Calculated properties

## Hf2N2S (P6_3/mmc)
revPBE results
hole mass (harmonic mean over directions): 0.426 m_e

## RbLuPI (R3m), pressurized to 4 GPa
GGA-PBEsol results
remark: doubtful
hole mass (harmonic mean over directions): 0.774 m_e